DFT results

We ran r2SCAN+rVV10 on rescaled rev-vdW-DF2 geometries on Al in place of one Si atom 2.7 Å below the Si-terminated hexagonal MoSi2(10-11) surface (remark: the same calculation in rev-vdW-DF2 missed its lab check on pure metals) and found that its energy to replace one silicon atom with aluminum using the elemental solids as reservoirs is 0.03 eV and its impurity segregation energy, E(this site) − E(same site type 4.5 Å deep) is -0.02 eV.